With ωB97M-V//PBE0-D3(BJ), we obtain for the gas-phase reaction [ZnMe(OAc)]2 → 2 ZnMe(OAc) (remark: not checked against measurements) a reaction free energy at 500 K and 1 bar of 0.0 kJ/mol and a reaction free energy at 700 K and 1 bar of -36 kJ/mol.